When substitutional bismuth on the sulfur site (next to 3 Pt) in a sheet of VPt3S2Se6 (substituted fraction x = 1/6) is calculated with HISS (remark: doubtful: this k-mesh is coarse for a metal), the work function is 5.92 eV. We ran DFT (LDA) on a Ba2Zn(110) slab [I4/mmm, #139] (d_slab = 14.3 Å) and found that its work function is 1.17 eV. When a Ru4AuAl5(110) slab [P4/mmm, #123] (d_slab = 6.4 Å) is calculated with DFT-PBEsol, the work function is 4.87 eV. When a PdTi2Ge2(100) slab [P4/mbm, #127] (d_slab = 9.6 Å) is calculated with r2SCAN-L, the work function is 3.67 eV. When the (10-10) surface of Ni5Al [P-62m] (7.4 Å film) is calculated with DFT-PBEsol, the work function is 4.64 eV. When an Ag2Te3(001) slab [Immm, #71] (d_slab = 5.0 Å) is calculated with DFT-r2SCAN, the work function is 5.40 eV. When the (010) surface of YRhGa [Pnma] (4.3 Å film) is calculated with DFT-PBEsol, the work function is 3.60 eV. When an AgAl3(101) slab [P4/nmm, #129] (d_slab = 11.3 Å) is calculated with DFT-HSE06, the work function is 4.23 eV. When a Nb6Mo5Pt(001) slab [Immm, #71] (d_slab = 20.3 Å) is calculated with DFT (LDA), the work function is 4.43 eV. When a (100)-oriented film of Y2Mo2Ge2C (roughly 9 angstroms thick, using the ordered phase's crystallographic axes, outermost molybdenum atoms replaced by niobium) is calculated with DFT-PBEsol, the work function is 3.44 eV. When a TaRh4Al5(110) slab [P4/mmm, #123] (d_slab = 6.2 Å) is calculated with r2SCAN+SOC, the work function is 4.65 eV. When a Mn3N(11-20) slab [P-6m2, #187] (d_slab = 7.7 Å) is calculated with DFT-PBEsol (remark: doubtful), the work function is 4.13 eV.